Computed values

Calculations on MgO$_3$V (Cmcm) with rMS-RPBEl yield a largest spin moment on one atom of 1.031 μB. With HISS, we obtain for Cl$_5$Cr$_2$F$_2$ITl$_4$ (C2/m) a largest spin moment on one atom of 3.306 μB. With HSE06+D3(BJ), we obtain for NPuTe (P4/nmm) a largest spin moment on one atom of 3.798 μB. With SOGGA11, we obtain for Cl$_4$F$_2$OsRb$_2$ (C2/m) a largest spin moment on one atom of 1.391 μB.